Calculated properties

Formula	Case	Method	Remark	Result	experiment
monolayer hafnium disulfide/cobalt (10$\bar{1}$0)	-	r2SCAN+rVV10 with HSE06 band edges	this method failed a lab check: a barrier's change between two contacts, against spectra	n-SBH 0.377 eV; p-SBH 1.676 eV	-
H as an interstitial at the interface of Ag(110) on GaAs(110)	2.2×10¹⁴ per cm²	DFT (r2SCAN)	another sort of site lies lower; an idealized interface; this method failed its lab check on Si and Ge	interfacial segregation energy relative to bulk GaAs -1.59 eV; segregation energy from bulk Ag -0.50 eV; partitioning energy (bulk Ag minus bulk GaAs) -1.09 eV; electron barrier change due to interface doping, Φ$_{Bn}$(doped) − Φ$_{Bn}$(clean) 0.10 eV	-
Hf3Si2 on c-BN(110)	-	DFT (r2SCAN)	-	interfacial energy γ 3.66 J m⁻²	-
cubic perovskite-type potassium tantalate (110) covered by potassium (110)	-	r2SCAN+rVV10	-	interfacial distance 1.34 angstrom	-
LaPd$_{3}$/gallium phosphide (110) interface	-	r2SCAN with HSE06 band edges	this method failed its lab check	n-SBH 1.44 eV; p-SBH 0.80 eV	-
Fd-3m TiW(100) [bcc (100)] on P4/nmm BaZrN2(001)	-	r2SCAN+rVV10	-	shortest distance across the interface 1.98 angstrom; interface dipole 3.01 eV	-
two-layer Sb$_{4}$Te$_{3}$Se$_{3}$ slab	-	r2SCAN+rVV10	-	out-of-plane interlayer stiffness 36.5 GPa/nm; shear stiffness 15.8 GPa/nm; interlayer gap between outermost atomic planes 2.951 angstrom	-
C2/m Nb2Se(001) on P6/mmm LaZn5(11-21)	-	r2SCAN+rVV10	-	work of separation per unit area 1.59 J m⁻²; shortest distance across the interface 2.53 angstrom; work function difference (Nb$_{2}$Se minus LaZn$_{5}$) -0.28 eV	-
alumina (0001) (corundum type) covered by nickel (001)	-	r2SCAN+rVV10 with HSE06 band edges	-	n-SBH 4.67 eV	Ni on Al2O3 (amorphous): Schottky barrier for electrons 3.5 eV (ALD film on (100) Si, not crystallized, internal photoemission)
amorphous Zr0.6Hf0.4O2 on SiGe	-	r2SCAN with hybrid band edges	a learned potential made the glass; this method failed its lab check	conduction band offset (CBO, Zr$_{0.6}$Hf$_{0.4}$O$_{2}$ relative to SiGe) 1.736 eV; valence band offset (VBO, barrier for holes) 3.017 eV	-
Fm-3m ZrN(100) on I-42d CdGeAs2(110)	-	r2SCAN+rVV10	-	shortest distance across the interface 2.84 angstrom; interface dipole -2.34 eV	-
Nb$_{4}$AlC$_{3}$ (0001) [P6$_{3}$/mmc] grown on tantalum nitride (11$\bar{2}$0) [P$\bar{6}$2m]	-	r2SCAN+rVV10	-	shortest distance across the interface 2.04 angstrom	-
crystalline HfTaC$_{2}$ in contact with a-ZrO$_{2}$	-	r2SCAN with HSE06 band edges	a learned potential made the glass; doubtful	p-SBH 3.92 eV	-
tantalum carbide (100) [Fm$\bar{3}$m] grown on boron phosphate (100) [I$\bar{4}$]	-	r2SCAN+rVV10	this method failed a lab check: work of separation	work of separation per unit area 0.32 J m⁻²	-
interface of Si$_{1-x}$Ge$_{x}$ (x = 0.25) with Si$_{1-x}$Ge$_{x}$ (x = 0.5625) (substrate: Si$_{0.5}$Ge$_{0.5}$(001))	-	HSE06 + spin-orbit coupling	-	band offset CBM(Si$_{0.4375}$Ge$_{0.5625}$) − CBM(Si$_{0.75}$Ge$_{0.25}$) 0.304 eV; band offset VBM(Si$_{0.75}$Ge$_{0.25}$) − VBM(Si$_{0.4375}$Ge$_{0.5625}$) -0.207 eV; theoretical E$_{g}$(Si$_{0.75}$Ge$_{0.25}$) 0.869 eV; theoretical E$_{g}$(Si$_{0.4375}$Ge$_{0.5625}$) 0.966 eV	-
tungsten in contact with a-Al$_{2}$O$_{3}$	-	r2SCAN with HSE06 band edges	a learned potential made the glass; doubtful	p-SBH 4.344 eV	-